Crystal & Case & Method & Remark & Adsorption energy (negative if bound) [eV] & Adsorption energy (against half a free F2 molecule) [eV] \\
\hline
atomic F adsorbed on α-cristobalite SiO2(101) with 4.9 OCH3 per nm² & 0.61/nm² coverage & HSE06-D3//r2SCAN+rVV10 & not checked against measurements; distant slab atoms move, so it may depend on the cell's size; at best metastable, as a reacted form is lower in r2SCAN+rVV10 & -1.00 & -0.23 \\